Simulation summary

crystal	system	theory	highest occupied level of the slab (before the step, relative to vacuum) [eV]	lowest unoccupied level of the slab (before the step, relative to vacuum) [eV]	change in the cell's outward dipole (at the transition state, from the surface before the step) [e Å]
trimethylsilylated α-cristobalite SiO2(101), with 2.4 OSiMe3 and 2.4 OH per nm²	reaction O-H* + WF6 → O-WF5* + HF (first ligand exchange), in-plane supercell area of 1.63 nm²	r2SCAN+rVV10	-6.86	-0.95	-0.30